Calculated properties

| formula | space group | theory | B_0 [GPa] |
|---|---|---|---|
| Ga3PAsSb | Cm | MACE-MPA-0 (machine-learned potential) | 61 |